{"formula": "rhodium cluster (n = 6) on a bare TaC(100) substrate", "case": "most favorable adsorption geometry found, cluster unreacted with the surface", "xc": "DFT (PBEsol)", "remark": "the same calculation in r2SCAN+rVV10 missed its lab check; a larger cell may hold a lower, longer shape", "energy released per atom when isolated adatoms aggregate into the cluster (positive if exothermic) [eV]": 0.56, "single-atom removal energy, referenced to an isolated adatom on the surface [eV]": 0.77, "ΔE per atom relative to bulk metal [eV]": 0.52, "per-atom atomization energy of the supported cluster, to free atoms and the bare surface [eV]": 6.15, "fragmentation energy into adsorbed clusters of 4 and 2 atoms [eV]": 0.84, "fragmentation energy into adsorbed clusters of 3 and 3 atoms [eV]": 0.68}
{"formula": "a 3-atom W cluster on Si(100)-(2×1), with one H on each dimer atom", "case": "lowest form found, including any reaction with the surface", "xc": "r2SCAN+rVV10", "remark": "this method missed its lab check; an atom lies within the surface; includes the cost of raising sunken adatoms to the surface; it reacts with the surface, and a lower structure may well be missing", "energy released per atom when isolated adatoms aggregate into the cluster (positive if exothermic) [eV]": 1.77}